According to DFT-r2SCAN, orthorhombic AlGa4Y (Pmma, no. 51) has a nearest-neighbour bond length d(Ga–Al) of 2.70 angstrom, a first-neighbor distance r(Ga–Ga) of 2.73 angstrom and a nearest-neighbour bond length d(Y–Ga) of 2.96 angstrom.

At the r2SCAN+U level, monoclinic V3Ba2F10 (C2/m, no. 12) shows a shear modulus G of 27.8 GPa, a tensile modulus of 73.9 GPa, a Poisson's coefficient ν of 0.33, a ρ of 4.83 g cm⁻³, a bulk modulus (K) of 70.7 GPa and an elastic anisotropy (universal index) of 0.30.